karelianite (vanadium(III) oxide), Pt dopant on a vanadium site (Pt_V), 1 of 16 replaced by PBEsol (remark: doubtful) => substitution energy E_sub 6.08 eV
HfRhPtZn (space group I-4m2), Au substituting for Pt, 1 in 8 by r²SCAN => substitution energy E_sub 1.32 eV
CuHfNi2 (space group I4/mmm), Sc dopant on a Hf site (ScHf), 1 of 8 replaced by PET-MAD-S 1.6 (machine-learned potential) => substitution energy E_sub 0.19 eV
Si7GeSn6 (space group Imm2), Mg substituting for Sn (site 6 of 6), 1 in 12 by PBEsol (remark: doubtful) => substitution energy E_sub 1.32 eV
rhodium metal, substitutional Ni atom (NiRh), 1 of 27 replaced by r²SCAN => substitution energy E_sub 0.36 eV
BC8 silicon, substitutional Na atom (NaSi), 1 of 64 replaced by MS-B86bl (remark: doubtful: it includes the strain energy of another functional's geometry) => substitution energy E_sub 2.50 eV
CoCuF6 (space group C2/m), Ag substituting for Cu, 1 in 4 by r²SCAN (remark: doubtful: it includes the strain energy of another functional's geometry) => substitution energy E_sub 1.91 eV
NbS8Sn2Zr (space group Pm), Al dopant on a Sn site (AlSn) (site 2 of 2), 1 of 8 replaced by PET-OMAD-S (machine-learned potential) (remark: doubtful: it includes the strain energy of another functional's geometry) => substitution energy E_sub -1.14 eV
Pd3Sr2 (space group C2/c), Ba dopant on a Sr site (BaSr), 1 of 12 replaced by rev-vdW-DF2 (remark: doubtful: it includes the strain energy of another functional's geometry) => substitution energy E_sub 0.18 eV
Al2Pd5 (space group C2/c), Pt dopant on a Pd site (PtPd) (12-fold site), 1 of 20 replaced by MACE-MPA-0 (machine-learned potential) => substitution energy E_sub -0.12 eV
NaO5PTe (space group P-1), S dopant on an O site (SO) (site 5 of 5), 1 of 20 replaced by r²SCAN => substitution energy E_sub 3.59 eV
beta-CCuNS (space group P63mc), I dopant on a S site (IS), 1 of 8 replaced by PBEsol => substitution energy E_sub 2.19 eV
Ti2Nb5Mo (space group I4/mmm), W substituting for Nb (14-fold site), 1 in 20 by MS0 (remark: doubtful: it includes the strain energy of another functional's geometry) => substitution energy E_sub -0.04 eV
Zr3Ag3S8 (space group R-3m), Hf substituting for Zr, 1 in 6 by PET-OMAD-S (machine-learned potential) => substitution energy E_sub -0.03 eV
PtSn3Sr3 (space group P-1), Ge dopant on a Sn site (GeSn) (next to 1 Pt and 1 Sn), 1 of 12 replaced by optB88-vdW (remark: doubtful: it includes the strain energy of another functional's geometry) => substitution energy E_sub 0.08 eV
C54 TiSi2 (space group Fddd), V substituting for Ti, 1 in 12 by PET-OMat-S (machine-learned potential) => substitution energy E_sub 0.22 eV
Nb2C (space group P-3m1), Ge substituting for C, 1 in 9 by SevenNet-0 (machine-learned potential) => substitution energy E_sub 3.38 eV
Hf3ZrS7Te (space group P3m1), Bi substituting for Zr, 1 in 4 by LDA (remark: doubtful: it includes the strain energy of another functional's geometry) => substitution energy E_sub 4.38 eV
4H-tin(IV) sulfide (space group P63mc), Be dopant on a Sn site (BeSn), 1 of 8 replaced by HSE06+D3(BJ) => substitution energy E_sub 0.72 eV
GeSiTi2V2 (space group P4mm), Ta dopant on a vanadium site (Ta_V), 1 of 8 replaced by LDA (remark: doubtful: it includes the strain energy of another functional's geometry) => substitution energy E_sub 0.47 eV
In4Ni2Sc3 (space group P-6), Pb dopant on an In site (PbIn) (11-fold site), 1 of 12 replaced by rev-vdW-DF2 (remark: doubtful: it includes the strain energy of another functional's geometry) => substitution energy E_sub 0.55 eV
SnTi2 (space group Cmcm), Sb dopant on a Sn site (SbSn), 1 of 12 replaced by PBEsol => substitution energy E_sub -0.32 eV
Y2Ir3GaSi4 (space group P-4m2), Cd substituting for Ga, 1 in 4 by r²SCAN-L (remark: doubtful: it includes the strain energy of another functional's geometry) => substitution energy E_sub 0.61 eV
La4Ni3Sb8 (space group Fmm2), Pb dopant on a Sb site (PbSb) (site 3 of 3), 1 of 16 replaced by r²SCAN+SOC (remark: doubtful: it includes the strain energy of another functional's geometry) => substitution energy E_sub 0.99 eV